Simulation summary

We ran GGA-PBE on CdZnGeO4 [Pmma] and found that its Hill shear modulus is 54.78 GPa, its Hill Young's modulus E<sub>H</sub> is 145.5 GPa, its VRH Poisson's ratio is 0.328, its v<sub>L</sub> (polycrystal) is 5.907 km/s and its polycrystalline shear wave velocity is 2.989 km/s.
When In4AsN3 [P-43m] is calculated with RPBE, the Hill shear modulus is 35.90 GPa, the Hill Young's modulus E<sub>H</sub> is 93.96 GPa, the elastic modulus C<sub>11</sub> is 113.7 GPa, the elastic modulus C<sub>12</sub> is 65.97 GPa, the elastic modulus C<sub>44</sub> is 47.19 GPa and the VRH Poisson's ratio is 0.309.
We ran GGA-PBEsol on Na<sub>3</sub>NbS<sub>4</sub> [P-43m, #215] and found that its Hill shear modulus is 3.17 GPa, its Hill Young's modulus E<sub>H</sub> is 8.50 GPa, its elastic modulus C<sub>11</sub> is 21.88 GPa, its elastic modulus C<sub>12</sub> is 2.31 GPa and its elastic modulus C<sub>44</sub> is 1.13 GPa.
We ran rev-vdW-DF2 on rock-salt germanium(II) sulfide and found that its Hill shear modulus is 50.45 GPa, its Hill Young's modulus E<sub>H</sub> is 120.6 GPa, its total-energy difference E − E_Pnma is 44.77 meV atom⁻¹, its VRH Poisson's ratio is 0.196, its v<sub>L</sub> (polycrystal) is 5.511 km/s and its polycrystalline shear wave velocity is 3.390 km/s.